First-principles data

When half-Heusler BiGdPd is calculated with r2SCAN0, the Gd spin moment is 7.09 μ_B. When PbCl2-type stannous chloride is calculated with revPBE+D3, the heat of formation is -1.16 eV per atom. Experiment gives it a formation enthalpy of -325 kJ/mol (298 K). We ran vdW-DF-cx on NaCl-type tin telluride (remark: without LO-TO splitting) and found that its highest phonon wavenumber at q = 0 (without LO–TO splitting) is 32 cm^-1. In the lab, it shows a zone-centre TO phonon of 3.2 meV, or 25.8 cm⁻¹ (rock salt, 4 K). We ran optB86b-vdW on Cs2Hg6S7 in P42nm and found that its lattice parameter a is 14.077 Å and its unit-cell parameter c is 4.191 Å. When it is measured, a = 13.958, c = 4.159 Å (tetragonal).